crystal  system  functional  remark  result
bare Mo(110)  reaction SiMe2(nOct)(NMe2) → C12H28NSi* + H* (by C-H scission; SiMe2(nOct)(NMe2) = (dimethylamino)dimethyl(octyl)silane), 1.54 nm² cell  r²SCAN+rVV10  crowded by its periodic images  C-H distance at the transition state (a bond that the reaction breaks) 1.49 Å; lower bound on the transition state's imaginary frequency 1064 cm-1; zero-point correction to the transition-state energy (relative to the separated reactants) -0.24 eV
bare Ru(0001) surface  reaction BuCHCH2 → C6H11* + H* (by C-H scission; BuCHCH2 = 1-hexene), 1.01 nm² supercell  r²SCAN+rVV10  -  C-H distance at the transition state (a bond that the reaction breaks) 1.55 Å; lower bound on the transition state's imaginary frequency 837 cm-1; zero-point correction to the transition-state energy (relative to the separated reactants) -0.25 eV
bare W(110) surface  reaction SiMe2(nBu)(NMe2) → C8H20NSi* + H* (by C-H scission; SiMe2(nBu)(NMe2) = butyl(dimethylamino)dimethylsilane), 1.13 nm² supercell  r²SCAN+rVV10  crowded by its periodic images  C-H distance at the transition state (a bond that the reaction breaks) 1.39 Å; lower bound on the transition state's imaginary frequency 951 cm-1; zero-point correction to the transition-state energy (relative to the separated reactants) -0.16 eV
bare TiN(100)  reaction InCp → C5H4In* + H* (by C-H scission, on the surface's metal atoms; InCp = (cyclopentadienyl)indium), 1.16 nm² cell  r²SCAN+rVV10  its electronic state is in doubt  C-H distance at the transition state (a bond that the reaction breaks) 1.66 Å; lower bound on the transition state's imaginary frequency 827 cm-1
bare Cu(111)  reaction SiMe3(OMe) → C4H11OSi* + H* (by C-H scission; SiMe3(OMe) = methoxytrimethylsilane), 0.88 nm² cell  r²SCAN+rVV10  -  C-H distance at the transition state (a bond that the reaction breaks) 1.68 Å; lower bound on the transition state's imaginary frequency 968 cm-1; zero-point correction to the transition-state energy (relative to the separated reactants) -0.17 eV
pristine C54-TiSi2(001)  reaction butanal → C4H7O* + H* (by C-H scission), 1.57 nm² supercell  r²SCAN+rVV10  other bonds change too; the slab has a lower form  C-H distance at the transition state (a bond that the reaction breaks) 1.71 Å; lower bound on the transition state's imaginary frequency 721 cm-1; zero-point correction to the transition-state energy (relative to the separated reactants) -0.12 eV
otherwise clean silicon (001) surface with (2×1) terraces separated by rebonded SB steps  reaction CH3* + H* → CH4(g) (recombinative desorption) at two neighbouring rebonded atoms at a step's foot (Si-CH3 and Ge-H), 4.73 nm² surface cell  r²SCAN+rVV10  its electronic state is in doubt; the steps were kept buckled, though a level form with spins is lower in some methods  C-H distance at the transition state (a bond that the reaction forms) 1.37 Å; Si-C distance at the transition state (a bond that the reaction breaks) 2.12 Å; Ge-H distance at the transition state (a bond that the reaction breaks) 1.97 Å; lower bound on the transition state's imaginary frequency 1216 cm-1
otherwise bare Al0.25Ga0.75N(10-10)  reaction CH3* + H* → CH4(g) (recombinative desorption) at two bonded surface atoms (Ga-CH3 and N-H), 1.29 nm² surface cell  r²SCAN+rVV10  one random arrangement of the alloy  C-H distance at the transition state (a bond that the reaction forms) 1.37 Å; Ga-C distance at the transition state (a bond that the reaction breaks) 2.19 Å; N-H distance at the transition state (a bond that the reaction breaks) 1.47 Å; lower bound on the transition state's imaginary frequency 1502 cm-1
bare Pt(111) surface  reaction RuCpEt(CO)2 → C9H9O2Ru* + H* (by C-H scission; RuCpEt(CO)2 = dicarbonyl(cyclopentadienyl)(ethyl)ruthenium), 1.07 nm² supercell  r²SCAN+rVV10  its electronic state is in doubt  C-H distance at the transition state (a bond that the reaction breaks) 1.48 Å; lower bound on the transition state's imaginary frequency 834 cm-1; zero-point correction to the transition-state energy (relative to the separated reactants) -0.19 eV
GaN (000-1) face covered with adsorbed hydrogen  reaction In(CH3)3(g) + H* → In(CH3)2* + CH4(g) (exchange with a surface group; the molecule's C atom bonds to the surface group's H atom, and the rest of the molecule stays on the surface) at a surface N atom, θ(H) = 3/4, in-plane cell area 1.05 nm²  r²SCAN+rVV10  -  C-H distance at the transition state (a bond that the reaction forms) 1.31 Å; In-C distance at the transition state (a bond that the reaction breaks) 2.55 Å; N-H distance at the transition state (a bond that the reaction breaks) 1.46 Å; lower bound on the transition state's imaginary frequency 1156 cm-1
H-covered AlN(0001)-(2×2) surface with N adatoms  reaction Ga(CH3)3(g) + H* → Ga(CH3)2* + CH4(g) (exchange with a surface group; the molecule's C atom bonds to the surface group's H atom, and the rest of the molecule stays on the surface) at a surface N adatom, 1.00 nm² surface cell  r²SCAN+rVV10  -  C-H distance at the transition state (a bond that the reaction forms) 1.43 Å; Ga-C distance at the transition state (a bond that the reaction breaks) 2.21 Å; N-H distance at the transition state (a bond that the reaction breaks) 1.35 Å; lower bound on the transition state's imaginary frequency 1396 cm-1